With hybrid DFT (HSE06), we obtain for S vacancy in DyPSe3S [P-1] (remark: further charges may be stable; 4f levels left out) a trap level Et − Ev (+/0) of 0.69 eV and a trap depth Ec − Et (+/0) of 1.43 eV.